DFT results

193Ir Mössbauer spectroscopy of Hf2IrPd (Cmcm) was studied in DFT (r2SCAN), where its quadrupole splitting ΔE_Q of Ir equals -3.30 mm/s, its electric field gradient V_zz at Ir equals -21.3 ×10²¹ V/m² and its η_Q(Ir) equals 0.18.

Within DFT (r2SCAN), 193Ir Mössbauer spectroscopy of LaIr2B2N (I4/mmm) is found to have a quadrupole splitting ΔE_Q of Ir of 8.20 mm/s, an electric field gradient V_zz at Ir of 53.2 ×10²¹ V/m² and a η_Q(Ir) of 0.00.

197Au Mössbauer spectroscopy of ZrAu2Zn (Pmmn) was studied in DFT (r2SCAN), where its quadrupole splitting ΔE_Q of Au equals 0.25 mm/s, its electric field gradient V_zz at Au equals 2.33 ×10²¹ V/m² and its η_Q(Au) equals 0.28.

Within DFT (r2SCAN), the 193Ir Mössbauer spectrum of InIr4Se8 (F-43m) is found to have a quadrupole splitting ΔE_Q of Ir of -1.43 mm/s, an electric field gradient V_zz at Ir of -9.27 ×10²¹ V/m² and a η_Q(Ir) of 0.00.

Within DFT (r2SCAN), 197Au Mössbauer spectroscopy of La3Cu3Au (Imm2) is found to have a quadrupole splitting ΔE_Q of Au of 3.25 mm/s, an electric field gradient V_zz at Au of 29.8 ×10²¹ V/m² and a η_Q(Au) of 0.40.

The 197Au Mössbauer spectrum of Pd5Au2Te (I4/mmm) was studied in DFT (r2SCAN), where its quadrupole splitting ΔE_Q of Au equals 0.35 mm/s, its electric field gradient V_zz at Au equals 3.26 ×10²¹ V/m² and its η_Q(Au) equals 0.00.

193Ir Mössbauer spectroscopy of CaY3Ir (P2_1/m) was studied in DFT (r2SCAN), where its quadrupole splitting ΔE_Q of Ir equals -3.76 mm/s, its electric field gradient V_zz at Ir equals -23.4 ×10²¹ V/m² and its η_Q(Ir) equals 0.51.

The 197Au Mössbauer spectrum of KAu2SbS4 (I222) was studied in r2SCAN+rVV10, where its quadrupole splitting ΔE_Q of Au equals -5.04 mm/s, its electric field gradient V_zz at Au equals -47.4 ×10²¹ V/m² and its η_Q(Au) equals 0.15.

197Au Mössbauer spectroscopy of CuAuZn3 (Cmcm) was studied in DFT (r2SCAN), where its quadrupole splitting ΔE_Q of Au equals 0.37 mm/s, its electric field gradient V_zz at Au equals 3.50 ×10²¹ V/m² and its η_Q(Au) equals 0.05.

Within DFT (r2SCAN), 197Au Mössbauer spectroscopy of Ba2Ag6AuZn (C2/m) is found to have a quadrupole splitting ΔE_Q of Au of -3.14 mm/s, an electric field gradient V_zz at Au of -29.4 ×10²¹ V/m² and a η_Q(Au) of 0.23.

197Au Mössbauer spectroscopy of Y3Pd2AuIn3 (P-62m) was studied in DFT (r2SCAN), where its quadrupole splitting ΔE_Q of Au equals 1.55 mm/s, its electric field gradient V_zz at Au equals 14.6 ×10²¹ V/m² and its η_Q(Au) equals 0.00.

193Ir Mössbauer spectroscopy of IrSiS (P2_1/c) was studied in DFT (r2SCAN), where its quadrupole splitting ΔE_Q of Ir equals 2.47 mm/s, its electric field gradient V_zz at Ir equals 15.8 ×10²¹ V/m² and its η_Q(Ir) equals 0.29.

Within DFT (r2SCAN), 193Ir Mössbauer spectroscopy of Sc3IrAl3Ge2 (P-62m) is found to have a quadrupole splitting ΔE_Q of Ir of -0.23 mm/s, an electric field gradient V_zz at Ir of -1.50 ×10²¹ V/m² and a η_Q(Ir) of 0.00.

197Au Mössbauer spectroscopy of Rb4Au2SbP (Amm2) was studied in r2SCAN+rVV10, where its quadrupole splitting ΔE_Q of Au equals -5.76 mm/s, its electric field gradient V_zz at Au equals -54.3 ×10²¹ V/m² and its η_Q(Au) equals 0.04.

197Au Mössbauer spectroscopy of AuPSe (Pca2_1) was studied in r2SCAN+rVV10, where its quadrupole splitting ΔE_Q of Au equals 2.57 mm/s, its electric field gradient V_zz at Au equals 24.1 ×10²¹ V/m² and its η_Q(Au) equals 0.18.

Within DFT (r2SCAN), 197Au Mössbauer spectroscopy of MgPtCuAu (Pmmm) is found to have a quadrupole splitting ΔE_Q of Au of 2.40 mm/s, an electric field gradient V_zz at Au of 21.9 ×10²¹ V/m² and a η_Q(Au) of 0.45.

Within DFT (r2SCAN), the 197Au Mössbauer spectrum of Ag8Au2Zn (C2/m) is found to have a quadrupole splitting ΔE_Q of Au of -0.23 mm/s, an electric field gradient V_zz at Au of -1.95 ×10²¹ V/m² and a η_Q(Au) of 0.89.

193Ir Mössbauer spectroscopy of ScNiIrSn (F-43m) was studied in DFT (r2SCAN), where its quadrupole splitting ΔE_Q of Ir equals 0.12 mm/s, its electric field gradient V_zz at Ir equals 0.80 ×10²¹ V/m² and its η_Q(Ir) equals 0.00.

197Au Mössbauer spectroscopy of LaPd4Au2 (I4/mmm) was studied in DFT (r2SCAN), where its quadrupole splitting ΔE_Q of Au equals -0.83 mm/s, its electric field gradient V_zz at Au equals -7.84 ×10²¹ V/m² and its η_Q(Au) equals 0.00.

197Au Mössbauer spectroscopy of Ti2RhAu (P4/mmm) was studied in DFT (r2SCAN), where its quadrupole splitting ΔE_Q of Au equals -0.70 mm/s, its electric field gradient V_zz at Au equals -6.58 ×10²¹ V/m² and its η_Q(Au) equals 0.00.

Within DFT (r2SCAN), the 197Au Mössbauer spectrum of Sr4AuIn3 (P4/mmm) is found to have a quadrupole splitting ΔE_Q of Au of -0.50 mm/s, an electric field gradient V_zz at Au of -4.69 ×10²¹ V/m² and a η_Q(Au) of 0.00.

Within DFT (r2SCAN), the 193Ir Mössbauer spectrum of Y5RuIr2 (Pbam) is found to have a quadrupole splitting ΔE_Q of Ir of -1.11 mm/s, an electric field gradient V_zz at Ir of -7.11 ×10²¹ V/m² and a η_Q(Ir) of 0.23.

193Ir Mössbauer spectroscopy of Ta2Ir2GaSb (I-42d) was studied in DFT (r2SCAN), where its quadrupole splitting ΔE_Q of Ir equals -1.99 mm/s, its electric field gradient V_zz at Ir equals -11.4 ×10²¹ V/m² and its η_Q(Ir) equals 0.90.

Within DFT (r2SCAN), 193Ir Mössbauer spectroscopy of MoRuRhIr (Pmmm) is found to have a quadrupole splitting ΔE_Q of Ir of 0.48 mm/s, an electric field gradient V_zz at Ir of 3.07 ×10²¹ V/m² and a η_Q(Ir) of 0.25.